- trigonal Mo6Ta2Ti (No. 162), point defect Mn_Mo, on 1 of 18 sublattice sites: GGA-PBEsol substitution energy 0.42 eV
- cubic AgPd4Sr (No. 216), point defect Ca_Sr, on 1 of 4 sublattice sites: HSE substitution energy -0.26 eV